DFT results

r2SCAN ΔSCF on r2SCAN+rVV10 geometries run on bare TiN (100) substrate, surface Ti atom (bonded to 5 N, and to N of the adsorbate; 0.1 Å below the adsorbate-free surface's top heavy atom; one of 2 alike) beside the adsorbed product of the step Zr(NEtMe)4 → Zr(NEtMe)3* + NEtMe*, coverage 0.86 × 10¹⁴ cm⁻² (remark: its lab check passed, but had no case like this; the product may have lower forms) finished: EB(Ti 2p3/2) − EB(substrate Ti 2p3/2) = -0.05 eV, initial-state contribution to the Ti 2p3/2 core-level shift relative to the substrate peak = -0.05 eV, final-state (screening) contribution to the Ti 2p3/2 binding energy shift from the substrate line = 0.00 eV
LAK on r2SCAN geometries run on non-crystalline Ga-Zn oxide of metal composition Ga:Zn = 1:1, Zn atom (bonded to 4 O; 3.11 Å from the defect) at an O vacancy with one H 3.9 Å away (charge -1; as H on metal; the missing O was bonded to 3 Ga; the metals nearest to the vacant site are Ga at 1.3 Å, Ga at 1.5 Å, Zn at 1.8 Å, Zn at 3.2 Å and Zn at 3.3 Å) (remark: such values missed their lab check; a learned potential made the glass; metals trap two of the electrons) finished: C_Q(⁶⁷Zn) = 20.8 MHz
HSE06 on r2SCAN geometries run on amorphous indium gallium zinc oxide with an atomic ratio of In:Ga:Zn = 2:1:3, O atom (bonded to 4 Zn; 3.61 Å from the defect) at an O vacancy (charge +2; the missing O was bonded to 2 Ga and 1 Zn; nearest metals Ga at 1.4 Å, Zn at 2.2 Å, Ga at 2.5 Å, Zn at 2.7 Å and Zn at 2.8 Å) (remark: such values missed their lab check; a learned potential made the glass; includes a lasting rearrangement of the glass) finished: ¹⁷O quadrupolar coupling constant C_Q = -2.79 MHz
LAK on r2SCAN geometries run on non-crystalline In-Ga oxide of metal composition In:Ga = 3:1, O atom (bonded to 2 In and 1 Ga; 2.80 Å from the defect) at an O vacancy holding one H (charge -1; as H on metal; the missing O was bonded to 2 In and 2 Ga; nearest metals Ga at 1.8 Å, In at 2.3 Å, In at 2.6 Å, Ga at 3.4 Å and Ga at 3.5 Å) (remark: such values missed their lab check; a learned potential made the glass; the structure isn't a minimum in HSE06; it may ionize in a larger cell; metals trap two of the electrons, and in HSE06 such forms are almost never as stable as charge +1; includes a lasting rearrangement of the glass) finished: ¹⁷O quadrupolar coupling constant C_Q = 4.70 MHz
one-shot HSE06 on r2SCAN+rVV10 orbitals and geometries run on slab model of the monoclinic ZrO2 (-111) surface (P21/c, free-standing, 6 cation layers), 2 H2O per face per 44 Å² cell, 2 Y_Zr and 1 O vacancy, second-layer cation dopants (remark: the same calculation in r2SCAN+rVV10 missed its lab check) finished: segregation energy ΔE_seg (zero for Y at the film centre, negative = more stable) = -0.215 eV per Y
DD-r2SCAN run on m-HfO2, complex formed by F replacing O and Y replacing Hf, ground-state configuration in each charge state (remark: not checked against measurements) finished: relaxation volume of the defect with charge 0 = 6.7 Å³, dE_f/dε for biaxial strain in the (001) plane, tension positive, q = 0 = -116 meV/%, ∂E_form/∂ε for [100] uniaxial loading with free lateral relaxation, tensile strain positive, charge 0 = -47 meV/%
LAK on r2SCAN geometries run on amorphous In-Zn oxide (In:Zn = 1:2), O atom (bonded to 1 In and 3 Zn; 3.32 Å from the defect) at an O vacancy holding one H (charge -1; as H on metal; the missing O was bonded to 2 In and 2 Zn; nearest metals Zn at 1.9 Å, In at 1.9 Å, Zn at 2.4 Å, In at 2.6 Å and Zn at 3.0 Å) (remark: such values missed their lab check; a learned potential made the glass; it may ionize in a larger cell; metals trap two of the electrons, and in HSE06 such forms are almost never as stable as charge +1) finished: ¹⁷O quadrupolar coupling constant C_Q = 1.98 MHz
r2SCAN+rVV10 run on GeSe in non-crystalline form, one He atom, static structure, most stable location in one simulation box, center-to-nearest-atom distance in undisturbed glass: 2.89 Å, shortest contact: He···Se 2.93 Å (remark: a learned potential made the glass) finished: rigid-host harmonic ω_max of the guest = 260 cm-1, ω_harm of the guest (2nd highest mode, fixed host) = 160 cm-1, harmonic vibrational frequency of the guest's 3rd highest mode with the glass atoms frozen = 110 cm-1
RPBE//r2SCAN+rVV10 run on bulk solid phase of CuCl2 in C2/m, etch reaction CuCl2(s) + CF3COOH(g) → CuCl(CF3COO)(g) + HCl(g) (remark: only r2SCAN+rVV10 has a lab check's verdict) finished: overall reaction energy per removed atom = 0.84 eV
HSE06 hybrid DFT run on w-AlN, complex formed by Zn replacing Al and a vacant Al site, total magnetic moment 2 μB for q = 0 and 3 μB for q = -1 (remark: the spin is unsure; may be a broken-symmetry spin state) finished: configuration-coordinate difference ΔQ between the q = 0 and q = -1 equilibrium geometries = 1.06 amu^½ Å, maximum displacement of any atom between the q = 0 and q = -1 geometries = 0.13 angstrom
HSE06 on r2SCAN geometries run on non-crystalline In-Ga oxide of metal composition In:Ga = 2:1, In atom (bonded to 6 O; 3.71 Å from the defect) at interstitial H (charge -1; as H on metal; nearest metals In at 1.9 Å, In at 1.9 Å, Ga at 2.3 Å, In at 3.2 Å and Ga at 3.3 Å) (remark: such values missed their lab check, which had only other elements; a learned potential made the glass; usually not the lowest form at this charge) finished: quadrupole coupling constant C_Q of ¹¹⁵In = -77 MHz
HSE06 on r2SCAN+rVV10 geometries run on monolayer AgLaP2S6 in the CuInP2S6 structure, relaxed from a polar start, dipole pointing down (remark: not checked against measurements; another form is lower than the polar one) finished: 2D sheet polarization normal to the plane (positive toward the top) = -2.43 pC/m, electrostatic potential difference (top vacuum minus bottom vacuum) = -0.274 V
r2SCAN meta-GGA run on rutile GeO2 (P42/mnm) doped with Cl on 1.04% of the O sites (7.5×10²⁰ cm⁻³), non-SOC calculation, ordered array of neutral impurities, host at its undoped r2SCAN lattice constants (remark: not checked against measurements) finished: Fermi level relative to the conduction band minimum in the rigid-band model of the undoped host with the same number of electrons = 0.896 eV, DOS at the Fermi level in the rigid-band approximation (undoped host, same electron density) = 1.5e+21 per eV per cm³
r2SCAN meta-GGA run on amorphous indium gallium zinc oxide with an atomic ratio of In:Ga:Zn = 1:4:1, O atom (bonded to 3 Ga; 3.73 Å from the defect) at interstitial H (charge +1; as a hydroxyl; nearest metals Ga at 2.4 Å, Ga at 2.4 Å, Zn at 2.4 Å, Ga at 2.8 Å and Zn at 3.1 Å) (remark: not checked against measurements; a learned potential made the glass; without the cell's charged background, about 0.2 eV higher per unit of positive charge; with the core hole its sign may differ) finished: O 1s XPS binding energy shift (initial-state approximation) referenced to the mean of all O sites in the defect-free film = 0.24 eV, initial-state O 1s core-level shift (CLS) from the same atom's binding energy in the pristine structure = 0.17 eV
PBEsol ΔSCF on r2SCAN+rVV10 geometries run on (2×2)-O_hcp/Ru(0001) at θ_O = 0.25, surface Ru atom (bonded to 9 Ru, and to Ru of the adsorbate; 1.2 Å below the adsorbate-free surface's top heavy atom) beside reacted (benzene)(1,3-cyclohexadiene)ruthenium (split into C6H8Ru (on O and Ru) and C6H6 (with no bond to the surface)), coverage 0.99 × 10¹⁴ cm⁻² (remark: its lab check passed, but had no case like this; other products may be lower) finished: EB(Ru 3d5/2) (EF = 0, calibrated to one experimental line) = 279.73 eV, EB(Ru 3d5/2) − EB(substrate Ru 3d5/2) = -0.26 eV
r2SCAN on HSE06 geometries run on 4H-SiC in P6_3mc, hexagonal, complex formed by Ti replacing Si and an interstitial F atom, 4H polytype, charge 0, spin 1/2, on the quasi-cubic site of Si, about Cs symmetry, nucleus: Ti with 1 F at 1.87 Å, 4 C at 1.99 to 2.20 Å and 3 Si at 2.53 to 2.58 Å, part of the defect and with the most spin (remark: this charge is never the stable one) finished: Voronoi atomic spin population ρ = 0.585 electrons